First-principles data

## isolated neutral N–Ti diatomic system, unrestricted formalism, lowest electronic state obtained
scalar-relativistic r2SCAN results
expectation value of S² (1.4 Å apart): 0.75

## an isolated pair of neutral Ar and Sc atoms, lowest electronic state found, spin-unrestricted
scalar-relativistic r2SCAN results
expectation value of S² (0.5 Å apart): 3.76
expectation value of S² (0.6 Å apart): 3.76
expectation value of S² (0.7 Å apart): 3.75
expectation value of S² (0.8 Å apart): 8.75
expectation value of S² (0.9 Å apart): 8.75
expectation value of S² (1 Å apart): 8.75

## an isolated pair of neutral Ge and Hg atoms, lowest electronic state found, spin-unrestricted
scalar-relativistic r2SCAN results
expectation value of S² (0.8 Å apart): 0.00
expectation value of S² (0.9 Å apart): 0.00
expectation value of S² (1 Å apart): 2.01
expectation value of S² (1.1 Å apart): 2.01
expectation value of S² (1.2 Å apart): 2.01
expectation value of S² (1.3 Å apart): 2.01

## an isolated pair of neutral Se and Zr atoms, lowest electronic state found, spin-unrestricted
scalar-relativistic r2SCAN results
expectation value of S² (1.3 Å apart): 6.01
expectation value of S² (1.4 Å apart): 6.01
expectation value of S² (1.5 Å apart): 2.01
expectation value of S² (1.6 Å apart): 2.01
expectation value of S² (1.8 Å apart): 2.01
expectation value of S² (2 Å apart): 2.01

## an isolated pair of neutral Be and Ti atoms, lowest electronic state found, spin-unrestricted
scalar-relativistic r2SCAN results
expectation value of S² (0.3 Å apart): 0.00
expectation value of S² (0.35 Å apart): 0.00
expectation value of S² (0.4 Å apart): 0.00
expectation value of S² (0.45 Å apart): 0.00
expectation value of S² (0.5 Å apart): 0.00
expectation value of S² (0.6 Å apart): 0.00

## an isolated pair of neutral Mn and Zr atoms, lowest electronic state found, spin-unrestricted
scalar-relativistic r2SCAN results
expectation value of S² (2 Å apart): 2.65

## an isolated pair of neutral C and Zr atoms, lowest electronic state found, spin-unrestricted
scalar-relativistic r2SCAN results
expectation value of S² (0.125 Å apart): 2.00
expectation value of S² (0.15 Å apart): 2.00
expectation value of S² (0.2 Å apart): 2.00
expectation value of S² (0.25 Å apart): 2.00
expectation value of S² (0.3 Å apart): 6.00
expectation value of S² (0.35 Å apart): 6.00

## isolated neutral Mg–Rb diatomic system, unrestricted formalism, lowest electronic state obtained
scalar-relativistic r2SCAN results
expectation value of S² (0.2 Å apart): 0.75
expectation value of S² (0.25 Å apart): 0.75
expectation value of S² (0.3 Å apart): 0.75
expectation value of S² (0.35 Å apart): 0.75
expectation value of S² (0.4 Å apart): 0.75
expectation value of S² (0.45 Å apart): 0.75